Computed values

cubic LaAgInGa in F-43m, No. 216, (110) facet, film thickness 5.0 Å
functional: PBEsol
surface formation energy: 0.9 J/m²

monoclinic PbCGe2Si6 in Cm, No. 8
functional: LDA
remark: doubtful: it includes the strain energy of another functional's geometry
E_form: 0.3 eV per atom

ZrTi3Ge2 in Fmm2
functional: r2SCAN
volume per atom: 17 Å³/atom

Nb2Co3Al in P63/mmc, (10-10) surface, 4.2 Å film
functional: HSE06
vacuum work function: 3.8 eV

monoclinic Rb6TaNbSe6Te2 in Cm, No. 8
functional: PBEsol
E_form: -1.0 eV per atom

monoclinic ordered Zr0.5Ti0.5O2 in P2/c, No. 13, (010) facet, film thickness 10.2 Å
functional: LAK
remark: doubtful: it includes the strain energy of another functional's geometry
surface formation energy: 0.7 J/m²

hexagonal RbVBr3 in P63/mmc, No. 194, neutral vanadium vacancy (Vac_V), 30-atom supercell
functional: PBEsol
total spin magnetic moment of the cell: 13 μ_B
max. atomic spin moment ms: 2.371 μ_B

orthorhombic Fe3Co4NiB4 in Amm2, No. 38, Cu dopant on a Co site (Cu_Co) (next to 4 B, 2 Co and 9 Fe), 1-in-12 replacement
functional: LDA
remark: doubtful: it includes the strain energy of another functional's geometry
substitution energy E_sub: 1.0 eV

tetragonal Tl2ZnSiTe4 in I-42m, No. 121, (100) facet, film thickness 8.3 Å
functional: r2SCAN
ionization potential: 5.6 eV

orthorhombic Sr3As2 in Immm, No. 71, (100) facet, film thickness 13.7 Å
functional: GAM
vacuum work function: 3.0 eV

tetragonal Pt5Ni4 in I4/mmm, No. 139, (110) facet, film thickness 11.3 Å
functional: r2SCAN
average nearest-neighbor distance ⟨dNN⟩: 2.597 Å
film thickness (nucleus to nucleus): 9.387 Å
closest atom–atom distance: 2.539 Å

hexagonal SrLaPt2P2 in P63/mmc, No. 194, neutral La vacancy (V_La), 36-atom supercell, referenced to the pure elements
functional: r2SCAN
ΔEf: 5.4 eV

Cs2MgI4 in I4/mmm
functional: PBEsol
electron band mass: 0.43 mₑ

tetragonal Y2BiO2 in I4/mmm, No. 139, Zr dopant on a Bi site (Zr_Bi), 1-in-5 replacement
functional: r2SCAN
density of states within about 0.4 eV of the Fermi energy: 0.159 states/eV per atom

orthorhombic Au14CuGe in Amm2, No. 38, neutral Ge-on-Au antisite defect (Ge_Au) (site 4 of 7), 32-atom supercell, referenced to the pure elements
functional: PBEsol
ΔEf: 0.2 eV

Sr3Ca5LuAs6 in C2/m, far pair
functional: r2SCAN
E_int of the pair (< 0 for attraction): -0.049 eV

cubic PtBiSe in P213, No. 198
functional: r2SCAN+SOC
density of states within about 0.4 eV of the Fermi energy: 0.435 states/eV per atom

orthorhombic NbMoSe4 in Pmma, No. 51
functional: r2SCAN+rVV10
volume per atom: 21 Å³/atom

monoclinic Ca3N2 in C2/m, No. 12, (100) facet, film thickness 19.4 Å
functional: r2SCAN+rVV10
conduction band minimum below the vacuum level: 1.9 eV

tetragonal Cs3Ag2Cl3IBr in I-4m2, No. 119
functional: r2SCAN
electron band mass: 0.39 mₑ

trigonal Pt2AuTe3 in P-3m1, No. 164, S dopant on a Te site (S_Te), 1-in-18 replacement
functional: HSE12
density of states within about 0.4 eV of the Fermi energy: 0.248 states/eV per atom

NbAuAl in P-6m2, (11-20) surface, 8.7 Å film
functional: HSE06
calculated energy band gap: 0.0 eV

triclinic Ag4Al7 in P1, No. 1, neutral Ag vacancy (V_Ag) (site 4 of 4), supercell of 33 atoms, under aluminum-rich conditions
functional: HSE06
remark: doubtful: it includes the strain energy of another functional's geometry
ΔEf: 0.6 eV

trigonal ordered Ba0.75Sr0.25Si2 in P-3m1, No. 164
functional: LDA
volume per atom: 24 Å³/atom

YRu2GeC in Cmcm
functional: PBEsol
density of states within about 0.4 eV of the Fermi energy: 0.604 states/eV per atom

triclinic In7P2Sb5 in P1, No. 1, neutral Sb vacancy (V_Sb) (site 4 of 5), 28-atom supercell, referenced to the pure elements
functional: r2SCAN+D3(BJ)-ATM
ΔEf: 2.4 eV

rhombohedral SrNi2As2O8 in R-3, No. 148
functional: r2SCAN
lattice parameter a: 4.925 Å
lattice parameter c: 22.36 Å

trigonal ordered ZnS0.125Se0.875 in P3m1, No. 156, neutral Se vacancy (V_Se) (site 5 of 7), 48-atom supercell
functional: r2SCANh
calculated largest energy gap near the Fermi level: 2.310 eV
calculated highest occupied to lowest unoccupied eigenvalue gap: 2.310 eV

Sn5GeSe6 in C2/m, neutral Se vacancy (site 1 of 2), 36-atom cell, from the pure elements
functional: r2SCAN
remark: doubtful: the cell's symmetry or starting geometry may have kept it from a lower structure
ΔEf: 1.9 eV

cubic MgPd2Cu in Fm-3m, No. 225
functional: MACE-MPA-0 (machine-learned potential)
bulk elastic modulus: 116 GPa

tetragonal Cs6KNaS4 in I-42m, No. 121
functional: LDA
remark: doubtful: the cell and its end members may not have kept one structure
mixing enthalpy with respect to P-4m2 Cs3KS2 and P-4m2 Cs3NaS2: -1.873 meV per atom

orthorhombic ZnSiO3 in Ibam, No. 72, Cu dopant on a Si site (Cu_Si), 1-in-8 replacement
functional: PBEsol
total spin magnetic moment of the cell: 1 μ_B
max. atomic spin moment ms: 0.238 μ_B